Calculated properties

We ran r2SCAN+rVV10 on one H2O molecule in HfSiO4 (amorphous) (guest stationary in the most stable position of one cell, its centre 2.52 Å from the nearest atom of the empty glass, nearest guest–host pair H–O at 2.16 Å) (remark: a learned potential made the glass; for the intact gas, which may also react with the glass) and found that its sum of the net Bader charges of the molecule's atoms is 0.03 e, its longest molecular bond length is 0.978 Å, its max. atomic displ. (host atoms) is 0.22 Å and its glass deformation energy E_def is 0.28 eV. When one N2 molecule in hydrogenated amorphous silicon, with 10% H (modelled as H12Si108) (at one cell's lowest site, centred 2.22 Å from the nearest atom of the undisturbed glass, closest contact N to H 2.42 Å, at rest) is calculated with r2SCAN+rVV10 (remark: a learned potential made the glass; for the intact gas, which may also react with the glass), the sum of the net Bader charges of the molecule's atoms is -0.11 e, the intramolecular bond distance is 1.115 Å, the max. atomic displ. (host atoms) is 0.27 Å and the glass deformation energy E_def is 0.09 eV. When one N2 molecule in Ta2O5 (amorphous) (TS geometry at one supercell's bottleneck, ringed by 5 Ta and 5 O atoms and centred 1.86 Å from the nearest atom of the empty host, with a closest N–O contact of 2.59 Å) is calculated with r2SCAN+rVV10 (remark: a learned potential made the glass), the sum of the net Bader charges of the molecule's atoms is -0.07 e, the intramolecular bond distance is 1.114 Å, the max. atomic displ. (host atoms) is 0.74 Å and the glass deformation energy E_def is 0.49 eV. When one HCl molecule in methylated silica glass (SiCOH) with equal numbers of methyl groups and Si atoms (simulation cell Si22C22O33H66) (guest stationary in the most stable position of one cell, its centre 1.41 Å from the nearest atom of the empty glass, nearest guest–host pair H–O at 1.78 Å) is calculated with r2SCAN+rVV10 (remark: the glass is a bond-switching model), the sum of the net Bader charges of the molecule's atoms is -0.02 e, the intramolecular bond distance is 1.310 Å, the max. atomic displ. (host atoms) is 3.13 Å and the glass deformation energy E_def is 0.08 eV.